quartz (SiO2) [P3_221], defect pair of an Al substitutional on Si and interstitial H (Al_Si–H_i), charge +1, spin 1/2, about C1 symmetry, nucleus: O with 2 Si at 1.59 to 1.63 Å, 2.62 Å from the atom with the most spin; hybrid DFT (HSE06) (remark: HSE06, which gave the structure, may spread the hole too far); isotropic ¹⁷O hyperfine constant A_iso: -0.91 MHz; ¹⁷O anisotropic HFCC A_aniso (A∥ = A_iso + 2A_aniso): -4.80 MHz; ¹⁷O NQCC: -5.16 MHz; EFG asymmetry parameter η: 0.17; spin-up minus spin-down electron count in the atom's Voronoi cell: 0.025 electrons; site-projected net spin of p character (PAW sphere): 0.023 electrons